Calculated properties

Crystal, Symmetry, Theory, Remark, Result
F5GeScSe, Imma, HSE06, -, calculated minimum direct energy gap 3.04 eV; calculated band gap in the presence of spin-orbit coupling 2.75 eV
Tb6OsO12, R-3, HSE06, 4f levels left out, calculated minimum direct energy gap 1.39 eV; calculated band gap in the presence of spin-orbit coupling 1.42 eV
BeMgN4SiZr, Pc, HSE06, -, calculated minimum direct energy gap 4.66 eV; calculated band gap in the presence of spin-orbit coupling 4.15 eV
ZnTiSb2O6, P21/c, r²SCAN+rVV10, -, calculated minimum direct energy gap 1.52 eV